DFT results

With HSE06, we obtain for GaIBr2Cl2 (#13) a computed band gap of 2.9 eV.

Calculations on Zn3Li4Ge (#115) with r2SCAN yield a solar absorptance of a flat surface of 40 %, a quasi-static Q_LSPR (−ε1/ε2) at 633 nm of 0.44, a R(633 nm) of 51 %, a light transmittance τv of a layer of thickness 10 nm under daylight illumination of 50 %, a polarization-dependent reflectance difference (633 nm) of 1 points and an Ep,mid/Ep,max of the three principal plasma energies of 1.

Calculations on SnCs2P2 (#72) with r2SCAN+rVV10 yield a ρ of 4.05 g/cc, an E_hull (compound itself excluded from the hull) of 9 meV per atom and a cohesive energy of the solid of 2.95 eV per atom.

Calculations on sodium azide (#12) with HSE06 yield a computed smallest direct band-gap energy Eg,dir of 5.80 eV.

Calculations on SnKCsClF3 (#62) with HSE06 yield a computed band gap of 3.6 eV.

With r2SCAN, we obtain for SnHgNa2S4 (#121) an atomic volume of 27 Å^3/atom.

With r2SCAN, we obtain for matlockite-type BaClF (P4/nmm) a low-frequency dielectric constant of 8.

With DD-r2SCANH with spin-orbit coupling, we obtain for PbCdC2O6 (#148) an offset of the lowest direct gap above the band gap computed with DD-r²SCANH of 0.15 eV.